Calculated properties

crystal, case, functional, remark, result
otherwise H-terminated Ge(001)-(2×1), "reaction SiH3* + H* → SiH2* + H2(g) (elimination from an adsorbed fragment; the group's H leaves with the other site's H) at the two atoms of one dimer (Ge-SiH3 and Ge-H), 2.56 nm² cell", transition-state theory on RPBE//r2SCAN+rVV10, not checked against measurements; a spin crossing wasn't calculated, base-10 logarithm of the barrier-crossing rate constant in s⁻¹ at 300 °C -3.1; base-10 logarithm of the barrier-crossing rate constant in s⁻¹ at 400 °C -0.3; base-10 logarithm of the barrier-crossing rate constant in s⁻¹ at 500 °C 1.8
gaseous AlH3(py), name: trihydrido(pyridine)aluminium, ωB97X-D3(BJ), -, zero-point vibrational energy 3.063 eV